Crystal  Space group  Theory  Incompressibility [GPa]
Ho3VO6  R-3  r²SCAN+U  167
monoclinic B2O6Pb3  C2/m  r²SCAN+rVV10  46
tetragonal La2SnSe (lanthanum tin selenide)  I4_1/amd  r2SCAN meta-GGA  56
monoclinic La4MgMo2O12 (lanthanum magnesium molybdenum oxide)  C2/m  r2SCAN meta-GGA  120
monoclinic HfTi4Se10 (hafnium titanium selenide)  C2/m  r²SCAN+D4  33
tetragonal TiTa3C4 (titanium tantalum carbide)  I4/mmm  r2SCAN meta-GGA  323
monoclinic Cu2Se3SiTeZn  Cm  r²SCAN+rVV10  70
orthorhombic NaInSnO4 (sodium indium tin oxide)  Pmc2_1  r²SCAN+rVV10  129